DFT results

Sn₄S₅Se₃ [R3m] by GGA-PBE => bulk modulus B0 35 GPa
CoPdTe₄ [P2/m], neutral tellurium-site vacancy (next to 2 Co and 1 Pd), under -1.6% of biaxial strain in the (001) plane ({10-10} on the underlying hexagonal axes), 24-atom cell, from the pure elements by PET-OMat-S (machine-learned potential) => energy of formation 1.37 eV